Computed values

r2SCAN meta-GGA run on monoclinic zirconium triselenide (space group P2_1/m), two-dimensional crystal, 2 layers thick finished: ionisation energy = 5.46 eV
LDA+U run on orthorhombic TiGeO4 (space group Cmmm), (010) surface plane, 9.6 Å thick finished: ionisation energy = 7.58 eV
DFT (PBE) run on orthorhombic Ga3Al2P3As2 (space group Imm2), (100) surface plane, 3.9 Å thick finished: ionisation energy = 5.35 eV
DFT (PBE) run on greenockite (cadmium(II) sulfide), (10-10) surface plane, 7.3 Å thick finished: ionisation energy = 5.95 eV; vs measured: CdS (P63mc): ionisation energy 7.21 eV
LAK run on KO4Cl, slab cut parallel to the (001) plane, ca. 7 Å thick finished: ionisation energy = 7.93 eV
r2SCAN meta-GGA run on tetragonal SnGeO4 (space group P-42_1m), (100) surface plane, 6.9 Å thick finished: ionisation energy = 8.37 eV
DFT-LDA run on hexagonal gallium monosulfide (space group P-6m2), two-dimensional crystal, 3 layers thick finished: ionisation energy = 5.74 eV; vs measured: GaS (P63/mmc): ionisation energy 6.5 eV
r2SCAN meta-GGA run on rhombohedral Ga2SbBi (space group R3m), (11-20) surface plane, 4.5 Å thick finished: ionisation energy = 4.77 eV
DFT-LDA run on rhombohedral CdHgSSe (space group R3m), (11-20) surface plane, 6.3 Å thick finished: ionisation energy = 5.69 eV
DFT (PBE) run on trigonal MgZn5O6 (magnesium zinc oxide) (space group P31m), (10-10) surface plane, 4.9 Å thick finished: ionisation energy = 6.15 eV
DFT (PBEsol) run on Sn2CGe (space group R3m), (11-20) surface, 7.8 Å film finished: ionisation energy = 4.28 eV
DFT (PBE) run on rhombohedral Al5PAs4 (space group R3m), (11-20) surface plane, 8.0 Å thick finished: ionisation energy = 5.43 eV
PBE0@PBE run on orthorhombic Ga3As2Sb (space group Imm2), (100) surface plane, 6.2 Å thick finished: ionisation energy = 5.53 eV
HSE06@PBE run on rutile hafnium dioxide (space group P4_2/mnm), (001) surface plane, 4.8 Å thick finished: ionisation energy = 6.04 eV
DFT (PBE) run on monoclinic Ga2AsP (space group Cm), (010) surface plane, 17.6 Å thick finished: ionisation energy = 5.02 eV
HSE06@PBE run on tetragonal SnGeS4 (space group I4_1/a), two-dimensional crystal, 2 layers thick finished: ionisation energy = 6.53 eV